{"compound": "Ga2AlPAs2", "space_group": "P3m1, #156", "system": "+1.2% uniaxial strain along [0001]", "method": "PBE", "wavenumber of the lowest-lying optical phonon at the Brillouin zone centre (negative if imaginary) [cm^-1]": 61.08}
{"compound": "AlBN2", "space_group": "P3m1", "method": "HSE06", "computed smallest valence-to-conduction band gap at the same k-point [eV]": 3.992}
{"compound": "HfZrGe2O8", "space_group": "C222, #21", "method": "CHGNet 0.3.0 (machine-learned potential)", "volume per atom [Å³/atom]": 12.8}
{"compound": "NbV3O8", "space_group": "Cm, #8", "method": "r²SCAN", "net magnetization [μB/atom]": 0.33}
{"compound": "Nb2Re2Se7Te", "space_group": "Pm, #6", "system": "+1.5% biaxial strain in the (001) plane", "method": "PBE+D3(BJ)", "a [Å]": 6.068, "b-axis length [Å]": 3.343, "lattice parameter c [Å]": 12.50, "calculated density [g cm⁻³]": 8.110, "average distance from each atom to its closest neighbor [Å]": 2.567, "minimum distance from Se to its nearest neighbors [Å]": 2.473}
{"compound": "FeCoTe2", "space_group": "Imm2", "method": "PBE", "remark": "doubtful: it includes the strain energy of another functional's geometry", "formation energy [eV per atom]": 0.04}
{"compound": "spinel MgRh2O4", "space_group": "Fd-3m, #227", "method": "HSE06@PBE", "computed band gap E_g [eV]": 2.90}
{"compound": "In2AlN3", "space_group": "Immm, #71", "method": "LDA", "G_VRH [GPa]": 124.8, "isotropic Young's modulus in the Voigt–Reuss–Hill (VRH) scheme [GPa]": 311.9}